A C atom (bonded to 3 H and N; one of 2 alike) of intact adsorbed HNMe2 on clean (10-10)-oriented AlN surface (at a coverage of 1.08/nm²) was studied in r2SCAN ΔSCF on r2SCAN+rVV10 geometries (remark: not checked against measurements), where its core-level C 1s binding-energy shift (relative to C bonded to 3 H and N in gaseous HNMe2) equals 0.08 eV, its initial-state part of the C 1s shift (relative to C bonded to 3 H and N in gaseous HNMe2) equals 1.55 eV and its final-state (screening) part of the C 1s shift (relative to C bonded to 3 H and N in gaseous HNMe2) equals -1.47 eV.
A C atom (in CH3; bonded to 3 H, and to Si of the surface) of reacted AlMe3 (split into C2H6Al (on F and O) and CH3 (on Si)) on amorphous SiO2 with a surface fluorine density of 4.1 nm⁻² (at a coverage of 0.69/nm²) was studied in r2SCAN ΔSCF on r2SCAN+rVV10 geometries (remark: not checked against measurements; one small patch, and a learned potential made the glass; the surface is metastable, as it has a lower form; other products may be lower), where its C 1s core-level shift with respect to C bound to 3 H and Al in gaseous TMA equals 1.02 eV, its initial-state shift ΔE_init(C 1s) relative to C bonded to 3 H and Al in a free AlMe3 molecule equals 1.47 eV and its final-state (screening) part of the C 1s shift (relative to C bonded to 3 H and Al in gaseous AlMe3) equals -0.45 eV.
Within r2SCAN ΔSCF on r2SCAN+rVV10 geometries, a C atom (in CH3Zn; bonded to 3 H and Zn) of reacted ZnMe2 (split into CH3Zn (on Si) and CH3 (on Si)) on Si(100)-(2×1) with two H atoms per dimer, one at each end (at a coverage of 0.85/nm²) (remark: not checked against measurements; other products may be lower; a charge-transfer final state, so the main line may lie higher) is found to have a core-level C 1s binding-energy shift (relative to C bonded to 3 H and Zn in gaseous ZnMe2) of -1.02 eV and a final-state (screening) part of the C 1s shift (relative to C bonded to 3 H and Zn in gaseous ZnMe2) of -1.53 eV.
Within RPBE ΔSCF on r2SCAN+rVV10 geometries, a C atom (in C6H15NSi; bonded to H, N and 2 C; one of 2 alike) of reacted SiH3(NiPr2) (split into C6H15NSi (on Co) and 2 × H (on Co)) on bare Co(0001) (coverage 1.19 per nm²) (remark: not checked against measurements; other products may be lower; the hole is probably overscreened in this small cell) is found to have a core-level C 1s binding-energy shift (relative to C bonded to H, N and 2 C in gaseous SiH3(NiPr2), after adding the adsorbate-free surface's work function) of -0.53 eV.
A C atom (bonded to 3 H and Al; one of 2 alike) of intact adsorbed AlHMe2 on clean (110)-oriented NiAl surface (at a coverage of 1.08/nm²) was studied in r2SCAN ΔSCF on r2SCAN+rVV10 geometries (remark: not checked against measurements; partly dissociated, with a bond stretched by over 18%), where its core-level C 1s binding-energy shift (relative to C bonded to 3 H and Al in gaseous AlHMe2, after adding the adsorbate-free surface's work function) equals -1.91 eV, its initial-state part of the C 1s shift (relative to C bonded to 3 H and Al in gaseous AlHMe2, after adding the adsorbate-free surface's work function) equals 0.37 eV and its final-state (screening) part of the C 1s shift (relative to C bonded to 3 H and Al in gaseous AlHMe2, after adding the adsorbate-free surface's work function) equals -2.28 eV.
Within PBEsol ΔSCF on r2SCAN geometries, substitutional N complexed with a H interstitial in C in Fd-3m (charge 0, atom: C with 1 H at 1.04 Å and 3 C at 1.49 Å, 1.0 Å from the defect) (remark: such values missed their lab check; it made C-H's shift too negative) is found to have a C 1s BE shift vs. pristine crystal of -2.21 eV.
Within RPBE ΔSCF on r2SCAN+rVV10 geometries, a C atom (bonded to 3 H and Si; one of 3 alike) of intact adsorbed SiMe3(OMe) on bare CoSi2(111) slab whose topmost trilayer is Si–Co–Si (at a coverage of 0.91/nm²) (remark: not checked against measurements; the hole is probably overscreened in this small cell) is found to have a core-level C 1s binding-energy shift (relative to C bonded to 3 H and Si in gaseous SiMe3(OMe), after adding the adsorbate-free surface's work function) of -0.26 eV.
Within PBEsol ΔSCF on r2SCAN+rVV10 geometries, a C atom (in C2H5O3Zn; bonded to 2 H, O and C) of the adsorbed product of the step O-ZnEt* + O3 → O-Zn(OOOEt)* (earlier: ZnEt2 binds at O-H and loses Et as C2H6) on hydroxylated wz-ZnO(0001) (5.6 μ-OH nm⁻²) (at a coverage of 0.92/nm²) (remark: not checked against measurements; the slab has an unscreened polarization field; the product may have lower forms) is found to have a core-level C 1s binding-energy shift (relative to C bonded to 3 H and C in gaseous ZnEt2) of -0.70 eV.
A C atom (in C4H12NSi; bonded to 3 H and Si; one of 2 alike) of reacted SiMe2(NMe2)2 (split into C4H12NSi (on Hf and O) and C2H6N (on Hf)) on bare monoclinic HfO2(-111) (coverage 0.76 per nm²) was studied in PBEsol ΔSCF on r2SCAN+rVV10 geometries (remark: not checked against measurements; other products may be lower), where its C 1s binding energy shift relative to C bonded to 3 H and one Si in gas-phase SiMe2(NMe2)2 equals 0.29 eV.
Within RPBE ΔSCF on r2SCAN+rVV10 geometries, a C atom (in C4F2; bonded to 2 C, and to Ta of the surface) of reacted hexafluorobutadiene (split into C4F2 (on N and Ta) and 4 × F (on Ta)) on structurally distorted (100)-oriented cubic TaN with a bare surface (at a coverage of 0.65/nm²) (remark: not checked against measurements; the thin slab distorts; the surface is metastable, as it has a lower form; the slab is probably too thin, so it may be 0.4 eV off; other products may be lower) is found to have a core-level C 1s binding-energy shift (relative to C bonded to 2 C and F in gaseous C4F6, after adding the adsorbate-free surface's work function) of -7.54 eV.
Within PBEsol ΔSCF on r2SCAN+rVV10 geometries, a C atom (bonded to 3 C and Ru; one of 2 alike) of intact adsorbed Ru(EtCp)2 on clean m-ZrO2(-111) (at a coverage of 0.75/nm²) (remark: not checked against measurements) is found to have a core-level C 1s binding-energy shift (relative to C bonded to 3 C and Ru in gaseous Ru(EtCp)2) of 0.10 eV.
Within HSE06 ΔSCF, a C atom (bonded to 3 Si at 1.78 to 1.79 Å; 0.0 Å from the defect's centre; 0.8 Å into the 4H-SiC from the interface at the C face (000-1) of 4H-SiC) at a C dangling bond (backed by three Si) (charge -1; 0.8 Å into the 4H-SiC from the interface at the C face (000-1) of 4H-SiC) in a stack of SiO2 on the basal planes of 4H-SiC (remark: atoms' shifts narrowly missed their lab check; one small model of the interface) is found to have a ΔBE (C 1s, same atom, with defect minus without) of -2.40 eV.
Within PBEsol ΔSCF on r2SCAN geometries, a C-on-O substitution complexed with a C-on-O substitution in alpha-Al2O3 (charge -2, atom: C with 4 Al at 1.86 to 2.20 Å and 1 C at 1.90 Å, part of the defect) (remark: such values missed their lab check; less sure, as charge may have moved towards the hole) is found to have a C 1s core-level shift with respect to C_Al in the +1 charge state of -11.34 eV.
Within PBEsol ΔSCF on r2SCAN+rVV10 geometries, a C atom (bonded to 3 H and N; 1.9 Å above the adsorbate-free surface's top heavy atom) of intact adsorbed SiMe3(NMe2) on clean (0001) surface of β-Si3N4 (at a coverage of 0.67/nm²) (remark: not checked against measurements; the surface is metastable, as it has a lower form; at best metastable, as a reacted form is lower) is found to have a ΔE_B(C 1s) relative to C bound to one N and 3 H in gaseous (CH3)3SiN(CH3)2 of -0.21 eV.
A C atom (in C9H15Pt; bonded to 3 H and Pt; 4.0 Å above the adsorbate-free surface's top heavy atom; one of 2 alike) of the adsorbed product of the step Pt(MeCp)Me3 → C9H15Pt* + H* (Pt(MeCp)Me3 dissociates at a C-H bond of the ring's methyl) on Ir(111) with a quarter monolayer of O adsorbed at fcc hollows in a (2×2) pattern (at a coverage of 0.98/nm²) was studied in PBEsol ΔSCF on r2SCAN+rVV10 geometries (remark: not checked against measurements; the product may have lower forms; a charge-transfer final state, so the main line may lie higher), where its shift in carbon 1s binding energy from that of carbon bonded to 3 H and Pt in gaseous trimethyl(methylcyclopentadienyl)platinum(IV), after addition of the adsorbate-free surface's work function equals 0.30 eV.
A C atom (bonded to 3 H and C; one of 4 alike) of intact adsorbed SiH2(NEt2)2 on bare C54-phase TiSi2(001) (at a coverage of 0.64/nm²) was studied in r2SCAN ΔSCF on r2SCAN+rVV10 geometries (remark: not checked against measurements; the thin slab distorts; the surface is metastable, as it has a lower form; partly dissociated, with a bond stretched by over 18%), where its core-level C 1s binding-energy shift (relative to C bonded to 3 H and C in gaseous SiH2(NEt2)2, after adding the adsorbate-free surface's work function) equals -1.42 eV, its initial-state part of the C 1s shift (relative to C bonded to 3 H and C in gaseous SiH2(NEt2)2, after adding the adsorbate-free surface's work function) equals 0.40 eV and its final-state (screening) part of the C 1s shift (relative to C bonded to 3 H and C in gaseous SiH2(NEt2)2, after adding the adsorbate-free surface's work function) equals -1.82 eV.
A C atom (bonded to 3 H and C) of intact adsorbed Pt(MeCp)Me3 on clean (100)-oriented TiN surface (at a coverage of 0.86/nm²) was studied in RPBE ΔSCF on r2SCAN+rVV10 geometries (remark: not checked against measurements; partly dissociated, with a bond stretched by over 18%), where its core-level C 1s binding-energy shift (relative to C bonded to 3 H and C in gaseous Pt(MeCp)Me3, after adding the adsorbate-free surface's work function) equals -2.41 eV.
A C atom (in C10H9Ru; bonded to H, 2 C and Ru, and to Ru of the surface; one of 2 alike) of the adsorbed product of the step RuCp2 → C10H9Ru* + H* (RuCp2 dissociates at a C-H bond of a ring) on clean Ru(0001) surface (at a coverage of 0.99/nm²) was studied in PBEsol ΔSCF on r2SCAN+rVV10 geometries (remark: not checked against measurements; the product may have lower forms), where its C 1s XPS chemical shift vs. C bonded to H, 2 C and Ru in RuCp2 vapor with the work function of the adsorbate-free surface added equals -0.46 eV.
Within PBEsol ΔSCF on r2SCAN+rVV10 geometries, a C atom (in C2H5; bonded to 2 H and C, and to 2 Rh of the surface; one of 2 alike) of reacted GaEt3 (split into C2H5Ga (on Rh) and 2 × C2H5 (on Rh)) on clean Rh(111) surface (at a coverage of 1.01/nm²) (remark: not checked against measurements; other products may be lower) is found to have a core-level C 1s binding-energy shift (relative to C bonded to 2 H, C and Ga in gaseous GaEt3, after adding the adsorbate-free surface's work function) of -0.31 eV.
Within r2SCAN ΔSCF on r2SCAN+rVV10 geometries, a C atom (bonded to 3 H and C) of intact adsorbed Pt(MeCp)Me3 on bare amorphous InGaZnO4 substrate (at a coverage of 0.86/nm²) (remark: not checked against measurements; one small patch, and a learned potential made the glass) is found to have a core-level C 1s binding-energy shift (relative to C bonded to 3 H and C in gaseous Pt(MeCp)Me3) of 0.33 eV, an initial-state part of the C 1s shift (relative to C bonded to 3 H and C in gaseous Pt(MeCp)Me3) of 1.46 eV and a final-state (screening) part of the C 1s shift (relative to C bonded to 3 H and C in gaseous Pt(MeCp)Me3) of -1.13 eV.
A C atom (in CH3; bonded to 3 H, and to 3 Mo of the surface; one of 3 alike) of the adsorbed product of the step AlMe* → Al* + Me* (earlier: AlMe3 monomer dissociates at its bond to Me, then the fragment gives Me to the face) on clean Mo(110) surface (at a coverage of 0.89/nm²) was studied in PBEsol ΔSCF on r2SCAN+rVV10 geometries (remark: not checked against measurements; the product may have lower forms), where its C 1s core-level shift (CLS) referenced to C coordinated by 3 H and Al in the free AlMe3 molecule, aligned to the vacuum level by adding the adsorbate-free surface's work function equals -0.45 eV.
A C atom (in C4H12HfO4; bonded to 3 H and O; C-O 1.46 Å) of reacted Hf(OMe)4 (inserted into a surface Ge-Si bond) on Si0.5Ge0.5(100)-2×1 with 1 ML of H (one on every dimer atom) (at a coverage of 0.82/nm²) was studied in PBEsol ΔSCF on r2SCAN+rVV10 geometries (remark: not checked against measurements; one random arrangement of the alloy; other products may be lower; less sure, as electrons probably drifted into a level that the hole pulls down), where its C 1s XPS chemical shift from C bound to 3 H and one O in gas-phase hafnium(IV) methoxide equals -0.56 eV.